DFT results

At the r2SCAN level, a neutral Sc-site vacancy (6-fold site) in Sc5CSe4 (space group I4/m) (30-atom supercell, referenced to the pure elements) shows an energy of formation of 1.86 eV.
According to HSE06, Co3Pt2Cu7 (space group P2/m) (remark: doubtful: it includes the strain energy of another functional's geometry) has a formation energy of -0.12 eV per atom.
At the PBEsol level, Pd-site Ag in SrPdSb (space group P63/mmc) (1-in-12 replacement) shows a density of states within about 0.4 eV of the Fermi energy of 0.562 states/eV per atom.
According to r2SCAN+SOC, C-site N (site 3 of 6) in ordered Sn1.5Si2.5GeC3 (space group R3m) (doped with 5.56% nitrogen) (remark: doubtful: the cells may differ in a second way, such as a distortion that only some of them made, so their differences needn't come from the stated change) has a density of states within about 0.4 eV of the Fermi energy of 0.138 states/eV per atom.
At the PBEsol level, Ti4Mo (space group I4/m) shows a V/N of 16.2 Å3/atom.
At the WC level, Fe4PdPtB4 (space group P4/m) (remark: doubtful: it includes the strain energy of another functional's geometry) shows a formation energy of -0.16 eV per atom.
According to HSE06, K2Cu2Si3C (space group I4mm) has a V/N of 35.8 Å3/atom.
According to BEEF-vdW, C substituting for P in Ba5Bi2P (space group P-1) (1 in 4) has a density of states within about 0.4 eV of the Fermi energy of 0.582 states/eV per atom.